Calculated properties

Calculations on the aqueous cleavage of the Si-Cl bond of Si(OSiH3)2(OH)-Cl (a cluster model of SiO2 with leftover Cl) by water (helped by HF) (3 further explicit waters, etchant at 1 mol/L, associative path) with LC-ωPBE-D3(BJ)/SMD//B3LYP-D4 (remark: this method missed its lab check) yield a free energy of activation ΔG_act (25 °C, max. rise from reactants or any prior minimum) of 52.0 kJ mol⁻¹ and a log10 k (Eyring, per bond, k in s⁻¹, 25 °C, 1 M etchant) of 3.7.
Calculations on the gas-phase ion-pair formation e⁻ + BCl2(OSiH3) → BCl(OSiH3)⁺ + Cl⁻ + e⁻ with PBE0-D3(BJ)//ωB97X-D3(BJ) (remark: not checked against measurements) yield a thermodynamic threshold (T = 0 K) of 8.03 eV.
Calculations on an O atom (bonded to 1 Ga and 2 Zn; 3.02 Å from the defect) at an O vacancy holding one H (charge -1; as H on metal; the missing O was bonded to 4 Zn; nearest metals Zn at 1.4 Å, Zn at 1.6 Å, Zn at 1.8 Å, Zn at 2.2 Å and Zn at 3.6 Å) in non-crystalline Ga-Zn oxide of metal composition Ga:Zn = 1:5 with LAK on r2SCAN geometries (remark: such values missed their lab check; a learned potential made the glass; metals trap two of the electrons, and in HSE06 such forms are almost never as stable as charge +1; the sign means little, as η is near 1) yield a C_Q(¹⁷O) of -3.19 MHz.
With r²SCAN, we obtain for an O vacancy holding one H in amorphous In-Ga-Zn oxide (In:Ga:Zn = 3:2:1) (charge -1, with H bonded to Zn at 1.69 Å, Ga at 1.77 Å, and 2.34 Å from the nearest O) (remark: a learned potential made the glass; this method's wavenumbers just missed their lab check) a highest-frequency H vibrational mode (harmonic) of 1605 cm-1 and a Bader charge of H of -0.51 e.
Calculations on the reaction O-H* + SiMe2(NMe2)2 → O-SiMe2(NMe2)* + HNMe2 (SiMe2(NMe2)2 = bis(dimethylamino)dimethylsilane) on amorphous Ta2O5 with 4.7 OH per 100 Å² of surface (1.27 nm² cell) with HSE06-D3(BJ)//r2SCAN+rVV10 (remark: r2SCAN+rVV10 missed its lab check on barriers; a lower path may exist; one patch of a glass that a learned potential made; the saddle may be that of another motion; the slab has a lower form) yield a ΔE‡ (from the adsorbed state) of 0.52 eV and a transition-state energy relative to the separated reactants of -0.97 eV.
Calculations on the elementary step BHOCH(CH2N(CH3)2)(CH3)* → BOCH(CH2N(CH3)2)(CH3)* + H* on the (111) surface of copper with harmonic transition-state theory on r2SCAN+rVV10//rev-vdW-DF2 (remark: the same calculation in rev-vdW-DF2 missed its lab check on barriers) yield a log₁₀ of the forward rate constant k_f (s⁻¹) at 200 °C of 10.0, a log₁₀ of the forward rate constant k_f (s⁻¹) at 300 °C of 10.6, a log₁₀ of the forward rate constant k_f (s⁻¹) at 400 °C of 11.0 and a lg(k_rev/s⁻¹) at 300 °C, site-normalised, unit coverages of 9.9.
Calculations on an unsupported 6-cation-layer (100) slab cleaved from ferroelectric o-HfO2 (Pca21) (polar axis c, 1×2 cell, bare, doped with 2 Gd for Hf and 1 O vacancy per 51 Å² cell, dopants in the second cation layer) with one-shot HSE06 on r2SCAN+rVV10 orbitals and geometries (remark: not checked against measurements; the k-mesh can miss a band edge; 4f levels left out) yield an ionization energy of the surface near the dopants of 7.89 eV, a VBM depth below the far-side vacuum level of 8.45 eV, an electron affinity (E_vac − E_C), near-dopant face of 2.88 eV, an EA (far face) of 3.43 eV and a calculated bandgap (counting any surface states) of 5.01 eV.
With r²SCAN, we obtain for an O atom (bonded to 2 Ga and 2 Zn; to 2 Ga and 1 Zn without the defect; 2.89 Å from the defect) at an O vacancy (charge +2; the missing O was bonded to 2 In and 2 Zn; nearest metals Zn at 1.7 Å, In at 2.6 Å, Ga at 3.0 Å, Zn at 3.1 Å and Zn at 3.2 Å) in a-InGaZnO (In:Ga:Zn = 1:1:2) (remark: such values missed their lab check; a learned potential made the glass; includes a lasting rearrangement of the glass) a C_Q(¹⁷O) of 3.41 MHz and an electric field gradient asymmetry parameter of 0.51.
Calculations on the gas-phase dissociative electron attachment e⁻ + AlH2(NEt2) → AlH2 + NEt2⁻ with r2SCAN-D4//ωB97X-D3(BJ) (remark: not checked against measurements) yield a thermodynamic threshold (T = 0 K) of 3.10 eV.
With HSE06-D3(BJ)//r2SCAN+rVV10, we obtain for the reaction H* + H* → H2(g) (recombinative desorption) at neighbouring atoms of two dimers in one row (Si-H and Si-H) on H-covered Si(001)-2×1 with one Sb atom in place of the first atom's dimer partner (no H on Sb, 2.36 nm² cell) (remark: not checked against measurements) a reaction energy ΔE_r to the isolated products of 2.34 eV, a reaction energy ΔE before by-product desorption, products adsorbed of 2.26 eV and an E_des (product) of 0.08 eV.
Calculations on YMoC2 [Pnma] (r2SCAN structure, axes b < a < c) with HSE yield a ballistic-limit conductance per cross-sectional area, current crossing the (111) plane of 0.366 ×10¹⁵ S/m².
Calculations on O2 as a molecular interstitial in an amorphous oxide with cation composition In:Zn = 1:2 (at a site beside a void where it rests at charge 0 as a triplet O2 molecule, with O bonded to Zn at 2.17 Å, Zn at 2.43 Å, and O bonded to no metal) with r²SCAN (remark: a learned potential made the glass; not checked against measurements, and a related check on crystals missed; one site in one model; in a larger cell the conduction band may take its electrons) yield an effective correlation energy U_eff of 0.75 eV.
Calculations on the reaction HI* → H* + I* on Si-terminated hexagonal MoSi2(10-11) with optB88-vdW//rev-vdW-DF2 (remark: the same calculation in rev-vdW-DF2 missed its lab check) yield a forward activation barrier from the adsorbed reactant of 0.06 eV and an E_TS − E(gas-phase reactant) of -0.30 eV.
With r²SCAN, we obtain for CoLaSi3 [I4mm] a lattice parameter a of 4.168 Å and a c-axis lattice parameter of 9.641 Å.
With r2SCAN+rVV10//rev-vdW-DF2, we obtain for the reaction Al(C2H5)3Br* → Al(C2H5)2Br* + C2H5* on Al-terminated γ-TiAl(110) (remark: the same calculation in rev-vdW-DF2 missed its lab check; only an estimate, as no saddle converged; the slab's lower magnetic state isn't used; further bonds break past the saddle) a forward activation barrier from the adsorbed reactant of 0.50 eV.
With transition-state theory on ωB97M-V//r2SCAN+rVV10, we obtain for the reaction Cl* + AsH3 → AsH2* + HCl on Si(100)-(2×1):Cl with one Cl per dimer atom (1.18 nm² cell, gas at 10 Pa) (remark: r2SCAN+rVV10 missed its lab check on sticking probabilities) an Arrhenius activation energy of the reaction from the adsorbed state at 250 °C of 1.18 eV, a log10 of the first-order rate constant for reaction of the adsorbed species, in s⁻¹, at 250 °C of -0.7, a log10 of the reverse rate constant in s⁻¹ at 250 °C of 7.0 and a log10 of the reaction probability at 250 °C of -14.0.
Calculations on the N-Si pair (N_O–Si_Ga) in IGZO (InGaZnO4) [P2/m] (Ga and Zn ordered in rows, charge +1, spin 1/2, on the O site with 2 Ga and 2 Zn at a mean 2.03 Å, about C1 symmetry) with DD-PBE0 on HSE06 geometries yield a N↑ − N↓ summed over all Ga atoms of -0.01 electrons, a N↑ − N↓ summed over all In atoms of 0.00 electrons, a N↑ − N↓ summed over all N atoms of 0.83 electrons, a N↑ − N↓ summed over all O atoms of 0.17 electrons, a N↑ − N↓ summed over all Si atoms of 0.00 electrons and a N↑ − N↓ summed over all Zn atoms of 0.01 electrons.
Calculations on the reaction Hf(NMe2)4 → C8H23HfN4* + H* (by C-H scission; Hf(NMe2)4 = tetrakis(dimethylamido)hafnium) at a full inhibitor layer of benzotriazole (bound by benzotriazole → C6H5N3*; 2.0 per nm²) on pristine W(110) (1.48 nm² cell, gas at 10 Pa) with transition-state theory on r2SCAN+rVV10 (remark: not checked against measurements; with estimated vibrations) yield a lg(A/s⁻¹) for the forward reaction of the adsorbed reactant, T = 250 °C of 8.5 and a log10 of the first-order rate constant for reaction of the adsorbed species, in s⁻¹, at 250 °C of 2.3.
With r2SCAN-D4//ωB97X-D3(BJ), we obtain for gaseous SiH(OEt) (name: ethoxohydridosilicon) (remark: not checked against measurements) a vertical IP of 8.61 eV, an adiabatic IE of 8.03 eV, a VEA of 0.41 eV, an adiabatic electron affinity (EA_a) of 0.59 eV and a negative-ion vertical detachment energy of 0.70 eV.
With optB88-vdW//r2SCAN+rVV10, we obtain for the reaction Hf(NMe2)4 → HfC8H24N4(H2)* (in which the surface's O-H bond parts, with what it took from the surface in brackets; Hf(NMe2)4 = tetrakis(dimethylamido)hafnium) at a full inhibitor layer of (dimethylamino)trimethylsilane (bound by SiMe3(NMe2) + H* → SiC3H9* + C2H7N; 2.7 per nm²), less one molecule per cell, on amorphous WO3 with 4.1 OH per nm² (a model of tungsten's native oxide) (1.46 nm² cell) (remark: not checked against measurements; one patch of a glass that a learned potential made) an energy of the adsorbed products relative to the separated reactants of -0.90 eV.
With r²SCAN, we obtain for interstitial H in non-crystalline Ga-Zn oxide of metal ratio Ga:Zn = 1:2 (charge +1, as a hydroxyl whose O is bonded to Zn at 1.90 Å, Zn at 1.94 Å, Zn at 2.22 Å, with the next O 1.64 Å from H) (remark: a learned potential made the glass; this method's wavenumbers just missed their lab check) an O-H stretching vibration wavenumber without anharmonic correction of 2967 cm-1, an oxygen–hydrogen bond length of 1.004 Å and a Bader charge of H of 0.64 e.
Calculations on a Hf substitutional on Ga (Hf_Ga) in gallium arsenide (GaAs) (charge +1, atom: As with 4 Ga at 2.45 to 2.46 Å, 4.7 Å from the defect) with r2SCAN ΔSCF (remark: such values missed their lab check; one k-point can split like atoms by about 0.3 eV) yield an As 3d core-level shift relative to the perfect crystal of 0.22 eV, an initial-state component of the arsenic 3d XPS chemical shift, referenced to the defect-free host of 0.22 eV and a final-state relaxation contribution to the As 3d BE shift from the perfect-lattice value of 0.00 eV.
Calculations on the second intermediate in the aqueous cleavage of the Hf-O bond of Hf(OH)3-OSi(OH)3 (a cluster model of a silicate of Hf) by HF (3 further explicit waters, etchant at 1 mol/L, a path on which the metal first binds the new group; at this point: with the bond whole and a new group other than water on the metal) with B3LYP-D4/C-PCM yield a Hf-O bond distance (bond to the leaving group) of 2.388 Å, a d(Hf–F) of the new bond of 2.016 Å and an angle θ between the newly formed bond and the bond to the leaving group (LG) of 84 °.
Calculations on wurtzite GaN with Zn on 18.8% of the cation sites and compensating vacancies on 6.25% of the N sites (stress-free, one quasi-random Ga39Zn9N45 cell, single domain) with LDA (remark: not checked against measurements; the gap is narrow, which makes responses unsure) yield a piezoelectric stress constant e33 of 0.85 C/m², a piezoelectric stress constant e31 of -0.48 C/m², a piezoelectric stress constant e15 of -0.30 C/m² and an e31,eff of a substrate-clamped thin film of -0.73 C/m².